DFT results

r2SCAN+rVV10 gives a Ga atom (in C4H11GaN2; bonded to 2 N, and to 2 O of the surface) of the adsorbed product of the step O-Ga(NMe2)2* + H → O-Ga(NMe2)(NMeCH2)* + H2 (earlier: Ga(NMe2)3 monomer binds at O-H and loses NMe2 as HNMe2) on α-cristobalite SiO2(101) with 4.9 single silanols per nm² (coverage 0.61 per nm²) (remark: the product may have lower forms) a d_Ga-N of 1.87 Å, a length of the shortest bond from gallium to surface oxygen of 1.80 Å, a distance from Ga to the farthest surface O atom bonded to it of 2.08 Å and a height h above the top non-H atom of the adsorbate-free slab of 0.9 Å.